polar orthorhombic (Pca21) Hf0.5Zr0.5O2 with Be on 3.12% of the cation sites and compensating vacancies on 1.56% of the O sites, (111) film at +2% biaxial strain, one quasi-random Zr16Hf15BeO63 cell; r2SCAN+rVV10 (remark: not checked against measurements); lattice constant a 5.282 Å; lattice constant b 5.087 Å; lattice constant c 5.107 Å
hydroxyl-covered monoclinic HfO2(-111) with OH densities of 2.3 nm⁻² (terminal) and 2.3 nm⁻² (bridging), C atom (bonded to 3 H and Ga; C-Ga 1.97 Å) of intact adsorbed GaMe3, areal coverage of 0.76 per square nanometer; PBEsol ΔSCF on r2SCAN+rVV10 geometries (remark: its lab check passed, but had no case like this); core-level C 1s binding energy (from the vacuum level of the adsorbate-free surface, calibrated to one measured line) 288.40 eV
one sulfur atom incorporated on the silicon sublattice in the outermost plane of the silicon-terminated (011) face of IrSi, crystal axes b, a, c in order of increasing length; r2SCAN+rVV10 on rescaled rev-vdW-DF2 geometries (remark: the same calculation in rev-vdW-DF2 missed its lab check on pure metals); substitution energy (S taken from gaseous H2S minus H2, Si returned to solid Si) 0.10 eV
CsCl-type BeCu, Fuchs–Sondheimer p = 0, no grain-boundary scattering, averaged over orientations; r2SCAN + a Boltzmann size-effect model (remark: not checked against measurements; its bulk resistivity comes from a calculation that missed its lab check); thin-film resistivity at 295 K (5 nm thick) 9.69 μΩ cm; thin-film resistivity at 295 K (10 nm thick) 6.89 μΩ cm; thin-film resistivity at 295 K (20 nm thick) 5.35 μΩ cm; thin-film resistivity at 295 K (50 nm thick) 4.40 μΩ cm
gaseous OsCl, name: osmium monochloride; PBE0-D3(BJ)//ωB97X-D3(BJ) (remark: not checked against measurements); anion vertical detachment energy 2.19 eV
amorphous oxide with a metal composition of In:Ga:Zn = 2:2:1, Ga atom (bonded to 4 O; 2.38 Å from the defect) at interstitial H (charge +1; as a hydroxyl; nearest metals Ga at 2.4 Å, In at 2.5 Å, Ga at 2.5 Å, Zn at 2.6 Å and Ga at 2.9 Å); DFT (r2SCAN) (remark: not checked against measurements; a learned potential made the glass; without the cell's charged background, about 0.2 eV higher per unit of positive charge; with the core hole its sign may differ); initial-state Ga 1s binding-energy shift (relative to its element's mean in the defect-free film) 0.29 eV; initial-state Ga 1s binding-energy shift (relative to the same atom without the defect) 0.04 eV
Si, pair made of substitutional platinum and a hydrogen interstitial, charge -1, atom: Si with 3 Si at 2.32 to 2.34 Å and 1 Pt at 2.36 Å, 2.4 Å from the defect; HSE06 ΔSCF on r2SCAN geometries (remark: such values missed their lab check; the ground state's spin is unsure; one k-point can split like atoms by about 0.3 eV; the frozen core may make Si's shifts 10 to 20% too large); core-level Si 2p binding-energy shift (relative to the perfect crystal) -0.81 eV
hydroxylated α-cristobalite SiO2(101) with 4.9 single silanols per nm², reaction O-HfCl3* + Me2NNH2 → O-HfCl2(NHNMe2)* + HCl (co-reactant's ligand exchange; following O-H* + HfCl4 → O-HfCl3* + HCl; the grafted Hf is bonded to one O and one OH of the surface), cell cross-section 1.63 nm² parallel to the surface; transition-state theory on HSE06-D3(BJ)//r2SCAN+rVV10 (remark: r2SCAN+rVV10 missed its lab check on barriers; a barrierless path may exist; a lower path may exist; the products lie above the transition state; the saddle may be that of another motion); log10 of the rate constant of crossing the barrier in s⁻¹ (from the adsorbed state, 400 °C) 7.5